formula	symmetry	case	method	result
Mo2SiGe3	Pm	+3% biaxial strain in the (001) plane	PET-OMat-S (machine-learned potential)	energy relative to the unstrained cell 24.63 meV/atom; mean in-plane stress, positive in tension 8.043 GPa
AsF5	I4/m	-0.8% biaxial strain in the (001) plane	SevenNet-0+D3(BJ) (machine-learned potential)	energy relative to the unstrained cell 0.126 meV/atom; mean in-plane stress, positive in tension -0.179 GPa
WMo3S8	Imm2	-2.25% biaxial strain in the (010) plane	PET-OMat-S+D3(BJ) (machine-learned potential)	energy relative to the unstrained cell 14.80 meV/atom; mean in-plane stress, positive in tension -6.146 GPa
SnGeTe2	R-3m	+1.6% biaxial strain in the (0001) plane, other dimensions held	DFT (LDA)	energy relative to the unstrained cell 5.357 meV/atom; mean in-plane stress, positive in tension 1.844 GPa
Pt3Pd	Cmmm	+1% uniaxial strain along [100], other dimensions held	EAM (force field)	energy relative to the unstrained cell 1.689 meV/atom; uniaxial stress, positive in tension 3.508 GPa
La2ScAlO6	R-3	-0.8% biaxial strain in the (0001) plane	SCAN	energy relative to the unstrained cell 2.104 meV/atom; mean in-plane stress, positive in tension -3.256 GPa
In6AlP7	I-4m2	+4.5% biaxial strain in the (001) plane	MACE-MPA-0 (machine-learned potential)	energy relative to the unstrained cell 24.79 meV/atom; mean in-plane stress, positive in tension 3.330 GPa
LiRh3	Imm2	-1.6% biaxial strain in the (100) plane	PET-MAD-S 1.6 (machine-learned potential)	energy relative to the unstrained cell 6.997 meV/atom; mean in-plane stress, positive in tension -5.353 GPa